First-principles data

Task: estimate the r2SCAN+rVV10 result for one CO molecule in vitreous As2Se3 (at the bottleneck of one simulation cell, centered 2.17 Å from the nearest atom of the unperturbed glass, shortest guest–host contact C···Se 3.07 Å) (remark: a learned potential made the glass).
Answer: length of the hop over the barrier 5.1 Å, largest net move of an atom of the glass in the hop over the barrier 0.5 Å, barrier of that single hop from its shallower side (at coarser settings) 0.32 eV and barrier of that single hop from its deeper side (at coarser settings) 0.35 eV

Q: What does r2SCAN+rVV10 give for one Xe atom in a-Si:H with C_H = 10 at.% (simulation cell: H12Si108) (at one cell's bottleneck, in a ring of 15 Si atoms, centred 1.26 Å from the nearest atom of the undisturbed glass, closest contact Xe to H 2.64 Å) (remark: a learned potential made the glass)?
A: The length of the hop over the barrier is 2.4 Å, the largest net move of an atom of the glass in the hop over the barrier is 2.1 Å, the barrier of that single hop from its shallower side (at coarser settings) is 0.45 eV and the barrier of that single hop from its deeper side (at coarser settings) is 1.28 eV.